Computed values

Calculations on HgMg2SSe2 [Cmc21] with PBEsol yield a lattice parameter a of 12.54 angstrom, a lattice constant b of 7.242 angstrom, a c-axis lattice parameter of 6.823 angstrom, a crystallographic density Dx of 4.710 g/cc and a mean nearest-neighbour distance of 2.501 angstrom.